Simulation summary

Sn2AsS (space group R-3m)
functional: r²SCAN
EFG tensor eigenvalue Vzz for Sn: 1.45 ×10²¹ V/m²
tin electric field gradient (EFG) asymmetry parameter: 0.00
EFG tensor eigenvalue Vzz for As: 2.58 ×10²¹ V/m²
arsenic electric field gradient (EFG) asymmetry parameter: 0.00
absolute value of the nuclear quadrupole coupling constant of arsenic: 19.4 MHz
highest nuclear quadrupole resonance frequency of arsenic: 9.72 MHz

Al4Ag7Mg (space group P-3m1)
functional: r²SCAN
EFG tensor eigenvalue Vzz for Mg: -0.32 ×10²¹ V/m²
magnesium electric field gradient (EFG) asymmetry parameter: 0.00
absolute value of the nuclear quadrupole coupling constant of magnesium: 1.54 MHz
highest nuclear quadrupole resonance frequency of magnesium: 0.462 MHz

CuCoP2O8 (space group P2_1/m)
functional: r²SCAN+U
EFG tensor eigenvalue Vzz for Cu: -16.7 ×10²¹ V/m²
copper electric field gradient (EFG) asymmetry parameter: 0.33
absolute value of the nuclear quadrupole coupling constant of copper: 89.0 MHz
highest nuclear quadrupole resonance frequency of copper: 45.3 MHz
EFG tensor eigenvalue Vzz for Co: 14.9 ×10²¹ V/m²
cobalt electric field gradient (EFG) asymmetry parameter: 0.75

Cu2La2AsO2Se (space group P4mm)
functional: r²SCAN
EFG tensor eigenvalue Vzz for Se: -5.32 ×10²¹ V/m²
selenium electric field gradient (EFG) asymmetry parameter: 0.00

W3ZnK4O12 (space group P-1)
functional: r²SCAN
EFG tensor eigenvalue Vzz for Zn: -5.80 ×10²¹ V/m²
zinc electric field gradient (EFG) asymmetry parameter: 0.10
absolute value of the nuclear quadrupole coupling constant of zinc: 17.1 MHz
highest nuclear quadrupole resonance frequency of zinc: 5.12 MHz

Cs2CrRhS4 (space group C2/c)
functional: r²SCAN+rVV10
EFG tensor eigenvalue Vzz for Cs: 5.37 ×10²¹ V/m²
cesium electric field gradient (EFG) asymmetry parameter: 0.43
absolute value of the nuclear quadrupole coupling constant of cesium: 0.445 MHz
highest nuclear quadrupole resonance frequency of cesium: 0.094 MHz
EFG tensor eigenvalue Vzz for Cr: 5.51 ×10²¹ V/m²
chromium electric field gradient (EFG) asymmetry parameter: 0.69

C9H16CuN2O7 (space group P-1)
functional: r²SCAN+rVV10
EFG tensor eigenvalue Vzz for Cu: -11.9 ×10²¹ V/m²
copper electric field gradient (EFG) asymmetry parameter: 0.16
absolute value of the nuclear quadrupole coupling constant of copper: 63.1 MHz
highest nuclear quadrupole resonance frequency of copper: 31.7 MHz

Cs2MnC2O6 (space group R-3m)
functional: r²SCAN+U
EFG tensor eigenvalue Vzz for Cs: 7.53 ×10²¹ V/m²
cesium electric field gradient (EFG) asymmetry parameter: 0.00
absolute value of the nuclear quadrupole coupling constant of cesium: 0.625 MHz
highest nuclear quadrupole resonance frequency of cesium: 0.134 MHz
EFG tensor eigenvalue Vzz for Mn: 2.73 ×10²¹ V/m²
manganese electric field gradient (EFG) asymmetry parameter: 0.00

SnPtSi (space group R-3m)
functional: r²SCAN
EFG tensor eigenvalue Vzz for Sn: -0.25 ×10²¹ V/m²
tin electric field gradient (EFG) asymmetry parameter: 0.00
EFG tensor eigenvalue Vzz for Si: 0.26 ×10²¹ V/m²
silicon electric field gradient (EFG) asymmetry parameter: 0.00

RhAg2LiBr6 (space group R3)
functional: r²SCAN+rVV10
EFG tensor eigenvalue Vzz for Li: 0.033 ×10²¹ V/m²
lithium electric field gradient (EFG) asymmetry parameter: 0.00
absolute value of the nuclear quadrupole coupling constant of lithium: 0.032 MHz
highest nuclear quadrupole resonance frequency of lithium: 0.016 MHz
EFG tensor eigenvalue Vzz for Rh: 1.04 ×10²¹ V/m²
rhodium electric field gradient (EFG) asymmetry parameter: 0.00

L12 Zn3Ti
functional: r²SCAN
EFG tensor eigenvalue Vzz for Ti: 0.00 ×10²¹ V/m²
EFG tensor eigenvalue Vzz for Zn: 4.19 ×10²¹ V/m²
zinc electric field gradient (EFG) asymmetry parameter: 0.00
absolute value of the nuclear quadrupole coupling constant of zinc: 12.4 MHz
highest nuclear quadrupole resonance frequency of zinc: 3.71 MHz

Ni7TaAs2 (space group I4/mmm)
functional: r²SCAN
EFG tensor eigenvalue Vzz for Ta: -0.91 ×10²¹ V/m²
tantalum electric field gradient (EFG) asymmetry parameter: 0.00
absolute value of the nuclear quadrupole coupling constant of tantalum: 69.7 MHz
highest nuclear quadrupole resonance frequency of tantalum: 14.9 MHz
EFG tensor eigenvalue Vzz for As: 2.79 ×10²¹ V/m²
arsenic electric field gradient (EFG) asymmetry parameter: 0.00